Simulation summary

When Ta2W4Mo [R-3m] is calculated with HSE12s (remark: without LO-TO splitting), the ω_max(Γ) is 251 1/cm.